Within r2SCAN, a (102) slab of tetragonal BaCuFTe in No. 129 (terminated by CuF over BaTe) is found to have an outward displacement of the outermost F atoms relative to the slab centre of -0.14 Å and an outward displacement of the outermost Cu atoms relative to the slab centre of -0.74 Å. Within r2SCAN, a (102) slab of tetragonal AsFeLaO (terminated by FeO over As) is found to have an outward displacement of the outermost O atoms relative to the slab centre of -0.03 Å. Within r2SCAN+U, the (100) surface of Ba2MnUO6 in Fm-3m (ending in half a plane of Ba2O2 over MnUO4) is found to have an outward displacement of the outermost O atoms relative to the slab centre of -0.06 Å and an outward displacement of the outermost Ba atoms relative to the slab centre of -0.38 Å. Within r2SCAN, a (111) slab of rocksalt HoSe (terminated by half a layer of Se over Ho) is found to have an outward displacement of the outermost Se atoms relative to the slab centre of -0.04 Å. Within r2SCAN, the (20-1) surface of Sr2PtSn2 in C2/m (ending in Sr over Sr and Sn) is found to have an outward displacement of the outermost Sr atoms relative to the slab centre of -0.15 Å. Within r2SCAN, a (100) slab of CaFe2O4-type In2O4Sr (terminated by Sr over O) is found to have an outward displacement of the outermost Sr atoms relative to the slab centre of -0.22 Å. The (0001) surface of Cs3NaMo2O8 in P-3m1 (ending in half a plane of Na over Cs) was studied in r2SCAN, where its outward displacement of the outermost Na atoms relative to the slab centre equals -0.67 Å. A (101) slab of monoclinic Bi2MnSe4 in No. 12 (terminated by Se over Se and Se) was studied in r2SCAN+rVV10, where its outward displacement of the outermost Se atoms relative to the slab centre equals 0.02 Å.